Simulation summary

| Formula | Symmetry | Method | Result |
|---|---|---|---|
| monoclinic Re(NH3)2O(OH)2·2H2O | C2 | HSE06+D3 | calculated direct band gap 2.06 eV; theoretical density 3.47 g/cc; E_hull (compound itself excluded from the hull) 59 meV atom⁻¹ |
| rhombohedral MoMn6O12 | R-3 | DFT (r2SCAN) | theoretical density 5.27 g/cc; E_hull (compound itself excluded from the hull) 77 meV atom⁻¹; cohesion energy 5.13 eV per atom |